Calculated properties

r2SCAN+rVV10 shifted to the HSE06 gap run on Li2 Se4 Tl1 V1 (I-42m, tetragonal) finished: refractive index at long wavelengths = 2.94, electronic permittivity = 8.66, refractive index at 589 nm = 2.98, birefringence at long wavelengths = 0.110, birefringence at 589 nm = 0.139, onset of direct absorption at 1 per μm = 1.45 eV
DFT (r2SCAN) run on Ge4 Pd3 Pt1 Sr2 (P-4m2, tetragonal) finished: width of hyperbolic range = 0.00 eV, mean interband ε2 from 800 to 2500 nm = 38